Formula	Symmetry	Method	Result	measured
P4O7S	P-1	r2SCAN+rVV10	shear modulus μ 7 GPa; Young's modulus 19 GPa	-
orthorhombic Hg4SeS3	No. 31	r²SCAN	shear modulus μ 14 GPa; Young's modulus 39 GPa	-
orthorhombic Cu6Al5	No. 65	r²SCAN	shear modulus μ 60 GPa; Young's modulus 154 GPa	-
tetragonal CaHf2Ir3	No. 123	r²SCAN	shear modulus μ 57 GPa	-
orthorhombic Y4InTe3	No. 65	r²SCAN	shear modulus μ 31 GPa; Young's modulus 80 GPa	-
rhombohedral MnAs2Se4	No. 166	r2SCAN+rVV10	shear modulus μ 21 GPa; Young's modulus 55 GPa	-
hexagonal Li4ZnSi	No. 191	r²SCAN	shear modulus μ 41 GPa; Young's modulus 92 GPa	-
monoclinic Ca3NBr3	No. 11	r²SCAN	shear modulus μ 22 GPa; Young's modulus 53 GPa	-
tetragonal LaInO	No. 129	r²SCAN	shear modulus μ 15 GPa; Young's modulus 42 GPa	-
monoclinic Zr5TaC6	No. 12	r2SCAN+rVV10	shear modulus μ 193 GPa; Young's modulus 460 GPa	-
tetragonal Sr2Bi	No. 139	r2SCAN+rVV10	shear modulus μ 21 GPa; Young's modulus 51 GPa	-
tetragonal LiHg2GaS4	No. 121	r2SCAN+rVV10	shear modulus μ 17 GPa; Young's modulus 46 GPa	-
rhombohedral InSb2Te4	No. 166	r2SCAN+rVV10	shear modulus μ 14 GPa; Young's modulus 38 GPa	-
Th2S3-type titanium(III) oxide	-	r²SCAN	shear modulus μ 162 GPa; Young's modulus 403 GPa	Ti2O3 (α-Al2O3 type, R-3c): shear modulus = 93.92 GPa (300 K, Hill average of single-crystal constants, ultrasonic pulse)
monoclinic MgSc5N6	No. 12	r²SCAN	shear modulus μ 137 GPa; Young's modulus 334 GPa	-
monoclinic WMnP2	No. 11	r²SCAN	shear modulus μ 106 GPa; Young's modulus 243 GPa	-
orthorhombic Sc3CuSi2	No. 62	r2SCAN+rVV10	shear modulus μ 63 GPa; Young's modulus 155 GPa	-
monoclinic La2Bi2Ti3O12	No. 7	r²SCAN	shear modulus μ 65 GPa; Young's modulus 161 GPa	-
tetragonal LaTa2Ge2	No. 139	r2SCAN+rVV10	shear modulus μ 62 GPa; Young's modulus 160 GPa	-
cubic GdNi4In	No. 216	r²SCAN	shear modulus μ 56 GPa; Young's modulus 150 GPa	-
orthorhombic Sn(PO4)F	No. 62	r²SCAN	shear modulus μ 42 GPa; Young's modulus 105 GPa	-
Rb2SiS3	C2/m	r2SCAN+rVV10	shear modulus μ 9 GPa; Young's modulus 24 GPa	-
tetragonal LiPmSb2	No. 129	r2SCAN+rVV10	shear modulus μ 34 GPa; Young's modulus 85 GPa	-
Ag3Au3In	P63/m	r²SCAN	shear modulus μ 25 GPa; Young's modulus 71 GPa	-